Computed values

formula & system & theory & remark & lower limit of log10 of the uptake rate on O-covered W over that on SiO2 (350 °C) & upper limit of log10 of the uptake rate on O-covered W over that on SiO2 (350 °C) \\
\hline
W(110), with half a layer of O in threefold hollows (2×1) versus amorphous SiO2 with 4.1 OH per nm² & initial uptake of HfCl4 with no inhibitor, P_prec = 10 Pa & transition-state theory on optB88-vdW//r2SCAN+rVV10 (no better than guessing on published processes) & r2SCAN+rVV10 missed its lab check on sticking probabilities; first steps on ideal surfaces, not a film's selectivity; one patch of a glass that a learned potential made; the limits are for a further step that takes 1 s or no time; the slab has a lower form; this approach missed its lab check on selectivity; uptake on O-covered W may be too high & -2.9 & 0.1 \\